Computed values

WO3 glass, reaction W-O + H2S → W-SH + H-O of one molecule with one W-O bond, at one 1.7 Å bond picked for a low product, with the attacked W bonded to 4 O, and the leaving O to 1 W by PBE0-D3(BJ) on r²SCAN+rVV10 geometries (remark: the same calculation in r2SCAN+rVV10 missed its lab check on reaction energies; a learned potential made the glass; its cells are open ones, with large voids; the search is unsure in glasses with a metal; the attacked bond doesn't fully break) -> reaction energy (from the free gas and the empty glass, negative if favourable) -0.96 eV
GeS2 glass, reaction S-S + HBr → S-Br + H-S of one molecule with one S-S bond, at one 2.06 Å bond picked for a low transition state, with the attacked S bonded to 1 S and 1 Ge, and the leaving S to 2 S at an angle of 107° to the bond by rev-vdW-DF2 on r²SCAN+rVV10 geometries (remark: the same calculation in r2SCAN+rVV10 missed its lab check on reaction energies; a learned potential made the glass) -> reaction energy (from the free gas and the empty glass, negative if favourable) 0.55 eV
α-quartz SiO2(10-10) with 7.6 vicinal silanols per nm², etch step (*O)SiF3 + HF(g) → *OH + SiF4(g) (HF breaking the last Si-O back bond, with a neighbouring group of the surface as the proton's relay; once the site has reacted with 2 HF), cell area 1.31 nm² by rev-vdW-DF2//r²SCAN+rVV10 (remark: not checked against measurements; other bonds change too) -> reaction energy (from the separated reactants to the separated products) -0.03 eV, reaction energy (from the separated reactants to the adsorbed products, before desorption) -0.29 eV
reaction Hf(N(CH3)2)4(NH2)* + H* → Hf(N(CH3)2)3(NH2)* + HN(CH3)2* on Hf/N-terminated HfN(100) by r²SCAN+rVV10//rev-vdW-DF2 (remark: this method puts whole depositions too far uphill) -> reaction energy (each species adsorbed separately) 0.33 eV
the reaction SiH2I2* → SiH2I* + I* on Si-terminated PtSi(011) (axes b < a < c) precovered with 3.8 CH3 per nm², 1.58 nm² cell by RPBE//rev-vdW-DF2 (remark: not checked against measurements) -> reaction energy (each species adsorbed separately) -1.53 eV
Si3H8* → SiH3SiH2* + SiH3* step on Si-terminated CoSi2(111) already holding 6.3 CH2CHCH2* per nm², supercell area of 1.12 nm² by RPBE//rev-vdW-DF2 (remark: not checked against measurements; the surface itself rearranges; the layer rearranges into a higher form than its reference, and a lower one may exist; the search may have missed a lower arrangement of the layer) -> reaction energy (each species adsorbed separately) 2.35 eV
Si(100)-(2×1):H with one H on each dimer atom, etch step (*Si)2(*SiH)SiCl + Cl2(g) → (*Si)(*SiH)SiCl2 + *SiCl (Cl2 breaking the Si-Si back bond), 1.18 nm² supercell by RPBE//r²SCAN+rVV10 (remark: not checked against measurements) -> reaction energy (from the separated reactants to the product) -0.83 eV
reaction CH3* → CH2* + H* on Si-terminated NbSi2(10-12) precovered with 7.8 CH3 per nm², supercell area of 1.53 nm² by optB88-vdW//rev-vdW-DF2 (remark: not checked against measurements; the surface itself rearranges; the layer rearranges into a higher form than its reference, and a lower one may exist; an adsorbed state may be short-lived; may include a further rebuilding of the surface) -> reaction energy (each species adsorbed separately) -0.15 eV
elementary step AlH(CH3)2* → AlH(CH3)* + CH3* on NiAl(110) (Al/Ni termination) precovered with 2.4 acetylacetonate per nm², 1.64 nm² cell, acac: acetylacetonate by rev-vdW-DF2 (remark: this method puts whole depositions too far uphill; an adsorbed state may be short-lived) -> reaction energy (each species adsorbed separately) -0.36 eV
hydroxylated (001) surface of anatase TiO2, bearing 4.7 terminal OH groups per square nanometre, reaction O-H* + TiCl4 → O-TiCl3* + HCl (first ligand exchange), 1.28 nm² supercell by rev-vdW-DF2//r²SCAN+rVV10 (remark: not checked against measurements) -> reaction energy (from the separated reactants to the separated products, at the best site found) -0.30 eV
the reaction CH3CHCH3* → CH3CCH3* + H* on Mo/Si-terminated tetragonal MoSi2(110) by optB88-vdW//rev-vdW-DF2 (remark: not checked against measurements) -> reaction energy (each species adsorbed separately) 0.17 eV
(2×1) Si0.5Ge0.5(100) with one fluorine atom chemisorbed on each atom of the surface dimers, etch step (*Ge)(*GeF)(*Si)SiF + H(g) → (*Ge)(*GeF)SiHF + *Si• (H• breaking the Si-Si back bond), at a site with one Si that starts bonded to F at 1.59, Si at 2.35, Ge at 2.39 and Ge at 2.47 Å, whose 2.35 Å bond breaks, 1.22 nm² cell by HSE06-D3(BJ)//r²SCAN+rVV10 with a ωB97M-V cluster correction (remark: not checked against measurements; one random arrangement of the alloy) -> reaction energy (from the separated reactants to the product) -1.13 eV
NiCl2(10-14) facet, ligand transfer Cl* + Ga(CH3)3 → CH3* + GaCl(CH3)2, which hands CH3 to a top Ni atom (originally bonded to 5 Cl), 1.44 nm² supercell by HSE06-D3(BJ)//r²SCAN+rVV10 (remark: not checked against measurements; its electronic state is in doubt; the product has a lower form) -> reaction energy (from the separated reactants to the separated products) 1.46 eV, desorption energy of the gaseous product 1.04 eV
loss of one H atom from adsorbed HCOOH to the Mo(110) surface, leaving COOH* and H*, at an oxygen precoverage of 6.2 atoms per nm², supercell area of 1.12 nm² by r²SCAN+rVV10//rev-vdW-DF2 (remark: not checked against measurements) -> reaction energy (each species adsorbed separately) -0.47 eV
HCHO* → CH2* + O* on Si/Ti-terminated Ti5Si3(0001) by rev-vdW-DF2 (remark: not checked against measurements; the program warned about an electronic state; an adsorbed atom has sunk below the surface) -> reaction energy (each species adsorbed separately) -2.72 eV
Nb2O5 glass, reaction Nb-O + CH3OH → Nb-OCH3 + H-O of one molecule with one Nb-O bond, at a typical Nb–O–Nb linkage of 110°, breaking bond 2.05 Å, target Nb bonded to 7 O, leaving O to 2 Nb by r²SCAN on r²SCAN+rVV10 geometries (remark: the same calculation in r2SCAN+rVV10 missed its lab check on reaction energies; a learned potential made the glass; other bonds change too; the search is unsure in glasses with a metal; the attacked bond doesn't fully break) -> reaction energy (from the free gas and the empty glass, negative if favourable) 0.60 eV